Crystal, Case, Theory, Remark, ⁹¹Zr Fermi contact term A_iso [MHz]
baddeleyite (ZrO2), "complex formed by a scandium-on-zirconium substitution and a tantalum-on-zirconium substitution (ScZr–TaZr), charge -1, spin 1/2, about C1 symmetry, nucleus: Zr with 7 O at 2.06 to 2.26 Å, 3.47 Å from the atom with the most spin", HSE06, hardly checked against measurements for such a metal; the isotropic part is numerically unsure by about 3 MHz; the isotropic part lacks core polarization, -5.52